First-principles data

| formula | symmetry | functional | Voigt–Reuss–Hill shear modulus [GPa] | Young's modulus E in the Hill approximation [GPa] | maximum phonon frequency at Γ (simulation cell) [cm-1] | ΔH_mix relative to Hf₂Pd₃Ag (P4mm) and Zr₂Pd₃Ag (P4mm) [meV atom⁻¹] | isotropic Poisson ratio (VRH) | vL (polycrystal) [km s⁻¹] |
|---|---|---|---|---|---|---|---|---|
| HfZr3Pd6Ag2 | I4mm | SevenNet-0 (machine-learned potential) | 24.12 | 68.49 | 182.8 | -4.549 | 0.420 | 4.154 |